fluorine incorporated in place of oxygen in an amorphous In-Zn-O network (In-to-Zn ratio of 1 to 3), charge +1, as a fluoride ion, with F bonded to Zn at 2.10 Å, Zn at 2.14 Å, Zn at 2.25 Å, In at 2.34 Å by r2SCAN (remark: a learned potential made the glass) -> highest harmonic vibrational frequency of the defect atoms (host fixed) 312 cm-1, AIM charge q(F) of that atom -0.81 e
bare a-InGaZnO₄, surface Ga atom (bonded to 3 O, and to F of the adsorbate; 1.1 Å below the adsorbate-free surface's top heavy atom) beside intact adsorbed MoF6, at a coverage of 0.86/nm² by HSE06 ΔSCF on r2SCAN+rVV10 geometries (remark: its lab check passed, but had no case like this; one small patch, and a learned potential made the glass; partly dissociated, with a bond stretched by over 18%; its calibration, in a metal, may not carry over; a bond of the surface opens) -> Ga 2p3/2 core-electron binding energy (CEBE) from the adsorbate-free substrate's vacuum level on a scale anchored to one measured line 1124.23 eV
amorphous SiO₂ with 4.1 OH/nm², reaction O-H* + Hf(MeCp)2Me(OMe) → O-Hf(MeCp)2(OMe)* + CH4 (Hf(MeCp)2Me(OMe) = methoxo(methyl)bis(methylcyclopentadienyl)hafnium) at a full inhibitor layer of bis(dimethylamino)dimethylsilane (bound by SiMe2(NMe2)2 + H* → SiC4H12N* + C2H7N; 2.1 per nm²), less one molecule per cell,, A = 1.45 nm² per cell by r2SCAN+rVV10 (remark: one patch of a glass that a learned potential made; the reference layer relaxed to a lower form; the slab has a lower form) -> net Bader charge of the reacting O atom at the TS -1.50 e, net Bader charge of the reacting H atom at the TS 0.54 e, net Bader charge of the reacting Hf atom at the TS 2.33 e, net Bader charge of the reacting C atom at the TS -0.49 e
TiOI → TiI + O (gas phase) by CCSD(T)//ωB97X-D3(BJ) (remark: not checked against measurements; some of this molecule's thresholds have a large triples correction) -> BDE at 0 K 7.33 eV